Calculated properties

When the (100) surface of LaCu2Sn2 (space group P4/nmm) (4.5 Å film) is calculated with PET-MAD-S 1.6 (machine-learned potential), the surface energy is 0.97 J/m^2.
When the neutral $\mathrm{P_{i}}$ defect in SrLa$_{2}$P$_{2}$Cl$_{2}$ (space group #9) (28-atom cell, from the pure elements) is calculated with PET-OMat-S (machine-learned potential), the E$_{f}$ is 1.19 eV.